Simulation summary

| compound | symmetry | system | theory | remark | result |
|---|---|---|---|---|---|
| PuO2 | I4_1/amd | - | PBEsol | doubtful | density of states within about 0.2 eV of the Fermi level 1.400 states/eV per atom; spin polarisation near the Fermi level 100 % |
| Sc2Pd2Sn | P4/mbm | - | PBEsol+SOC | - | density of states within about 0.2 eV of the Fermi level 0.595 states/eV per atom |
| ScCu7O12 | Im-3 | - | optPBE-vdW | - | density of states within about 0.4 eV of the Fermi level 0.415 states/eV per atom |
| LaFeSe3 | Pnma | - | PBEsol | - | density 6.714 g/cm³; mean distance to the nearest neighbour 2.576 Å; lattice constant a 7.277 Å; lattice constant b 9.580 Å; lattice constant c 6.126 Å; mean distance from the Se site to its 2 nearest neighbours 2.484 Å |
| HgZnO2 | R-3m | -2.4% biaxial strain in the (10-10) plane, other dimensions held | SCAN | - | mean electron mass 0.40 electron masses |
| Mn4NiC2As | P-6m2 | - | PBEsol | - | computed band gap 0.00 eV |
| FeRhPt4 | Amm2 | on the lattice of FeRhNi4 | SCAN | - | density of states within about 0.2 eV of the Fermi level 0.859 states/eV per atom; spin polarisation near the Fermi level 28.60 %; largest spin moment on one atom 3.029 μB |
| Sn2CrTe2F2 | P-4m2 | +4.5% biaxial strain in the (001) plane | PBEsol | not the ground state | volume 22.7 Å³ per atom |